Calculated properties

bare W(110), reaction HfCp(OMe)3 → C8H13HfO3* + H* (by C-H scission; HfCp(OMe)3 = (cyclopentadienyl)trimethoxohafnium) at a full inhibitor layer of aniline (bound by aniline → C6H6N* + ½ H2; 2.7 per nm²), 1.48 nm² cell, gas at 10 Pa by transition-state theory on r2SCAN+rVV10 (remark: not checked against measurements; with estimated vibrations) → log10(A / s⁻¹) for the reaction from the adsorbed state at 250 °C 7.1, log10 k_fwd (k_fwd in s⁻¹, adsorbed reactant) at 250 °C -0.9
Si(110) surface with each topmost Si atom capped by one hydrogen atom, bis(cyclopentadienyl)ruthenium adsorbed, simulation cell cross-section 1.25 nm² by transition-state theory on ωB97M-V//r2SCAN+rVV10 (remark: not checked against measurements) → activation energy of non-dissociative desorption at 250 °C (Arrhenius) 0.41 eV, log10 of the molecular desorption rate constant in s⁻¹ at 150 °C 11.2, log10 of the molecular desorption rate constant in s⁻¹ at 250 °C 12.2, log10 of the molecular desorption rate constant in s⁻¹ at 350 °C 12.8
bare Cu(111), H2O adsorbed on a full inhibitor layer of butanoic acid (bound by nPrCOOH → C4H7O2* + ½ H2; 6.1 per nm²), 1.48 nm² cell by r2SCAN+rVV10 (remark: this method missed its lab check on layers' densities and losses; includes a rearrangement of the surface) → molecular E_ads, negative for exothermic adsorption -0.84 eV
bare TaN(100), cubic phase, distorted, MoCl5 adsorbed on a full inhibitor layer of pyridine (bound by pyridine → C5H4N* + ½ H2; 5.2 per nm²), simulation cell cross-section 1.54 nm² by optB88-vdW//r2SCAN+rVV10 (remark: not checked against measurements; the adsorbed precursor is ionized, so this holds only at about one per cell; the ideal slab's distortion is peculiar to this cell; the reference layer relaxed to a lower form) → molecular E_ads, negative for exothermic adsorption -2.31 eV
bare amorphous Al2O3, reaction Ru(PhEt)(Et-chd) → Ru(PhEt)* + Et-chd (Ru(PhEt)(Et-chd) = (1-ethyl-1,4-cyclohexadiene)(ethylbenzene)ruthenium), 1.11 nm² cell by HSE06-D3(BJ)//r2SCAN+rVV10 (remark: r2SCAN+rVV10 missed its lab check on barriers; a higher saddle may lie on the way; a lower path may exist; crowded by its periodic images; includes a rearrangement of the surface; one patch of a glass that a learned potential made; the saddle may be that of another motion) → ΔE‡ (from the adsorbed state) 1.79 eV
wurtzite CoO(0001) with 5.7 bridging OH per nm² (a model of cobalt's native oxide), carrying the product of O-H* + Mo(NMe2)4 → O-Mo(NMe2)3* + HNMe2, H2 adsorbed, 1.40 nm² cell by r2SCAN+rVV10 (remark: not checked against measurements; the precursor's own reaction is doubtful; the reference surface relaxed to a lower form) → molecular E_ads, negative for exothermic adsorption -0.11 eV
amorphous HfO2 with 6.7 OH per nm², GaCl3 adsorbed on a full inhibitor layer of aniline (bound by aniline + OH* → C6H6N* + H2O; 4.2 per nm²), less one molecule per cell,, 1.19 nm² cell by optB88-vdW//r2SCAN+rVV10 (remark: not checked against measurements; one patch of a glass that a learned potential made) → molecular E_ads, negative for exothermic adsorption -1.19 eV
a-SiO2 slab with 4.1 surface OH per nm², reaction O-H* + Ru(EtCp)2 → O-Ru(EtCp)* + EtCpH (Ru(EtCp)2 = bis(ethylcyclopentadienyl)ruthenium) at a full inhibitor layer of phenylphosphonic acid (bound by PhPO3H2 + OH* → PC6H6O3* + H2O; 3.4 per nm²), less one molecule per cell,, lateral cell area 1.45 nm², under 10 Pa of gas by transition-state theory on ωB97M-V//r2SCAN+rVV10 (remark: not checked against measurements; from a constrained structure, not a true saddle; one patch of a glass that a learned potential made; the slab has a lower form; with estimated vibrations) → Arrhenius activation energy referenced to the adsorbed state at 250 °C 2.46 eV, log10 k_fwd (k_fwd in s⁻¹, adsorbed reactant) at 250 °C -12.6, log10 of the reactive sticking coefficient at 250 °C -23.5
bare (100) face of TiN, Mo(CO)6 adsorbed on a full inhibitor layer of CF3COOH (bound by CF3COOH → C2O2F3* + ½ H2; 5.6 per nm²), simulation cell cross-section 1.78 nm² by r2SCAN+rVV10 → nearest-neighbor distance from the molecule's O to inhibitor F 2.92 Å, height of the precursor's Mo relative to the undisturbed layer's topmost non-H atom 3.9 Å, net molecular charge in the adsorbed state (Bader partitioning) 0.01 e
clean ruthenium (0001) surface, reaction SiH2(NEt2)2 → SiH(NEt2)2* + H* (SiH2(NEt2)2 = bis(diethylamino)silane) at a full inhibitor layer of butanethiol (bound by BuSH → C4H9S* + ½ H2; 5.7 per nm²), less one molecule per cell,, simulation cell cross-section 1.57 nm² by optB88-vdW//r2SCAN+rVV10 (remark: not checked against measurements; an unconfirmed saddle) → transition-state energy relative to the separated reactants 0.76 eV, ΔE‡ (from the adsorbed state) 1.67 eV
amorphous Si3N4 with 4.3×10¹⁴ cm⁻² NH2 and 4.3×10¹⁴ cm⁻² NH, reaction CCTBA → Co2(CO)5(C6H10)* + CO (CCTBA = dicobalt hexacarbonyl tert-butylacetylene), simulation cell cross-section 1.16 nm² by HSE06-D3(BJ)//r2SCAN+rVV10 (remark: r2SCAN+rVV10 missed its lab check on barriers; a lower, reacted state exists; its edge-sharing tetrahedra may be unusually reactive; its electronic state is in doubt; one patch of a glass that a learned potential made; the adsorbed and transition states count from slightly different forms of the surface; the reference surface relaxed to a lower form; the slab has a lower form) → ΔE‡ (from the adsorbed state) 1.34 eV
amorphous WO3 with an OH density of 4.1 nm⁻², as a model of native W oxide, reaction O-H* + MoCl5 → O-MoCl4* + HCl at a full inhibitor layer of ethanol (bound by EtOH + OH* → C2H5O* + H2O; 3.4 per nm²), less one molecule per cell,, lateral cell area 1.46 nm², under 10 Pa of gas by transition-state theory on r2SCAN+rVV10 (remark: not checked against measurements; a lower path may exist; from a constrained structure, not a true saddle; one patch of a glass that a learned potential made; the products lie above the transition state; with estimated vibrations) → log10(A / s⁻¹) for the reaction from the adsorbed state at 400 °C 13.6, log10 k_fwd (k_fwd in s⁻¹, adsorbed reactant) at 400 °C 5.2